Computed values

Within WC, VCo3B2 (P6/mmm) is found to have a density of states N(E) averaged over approximately E_F ± 0.2 eV of 0.808 states/eV per atom.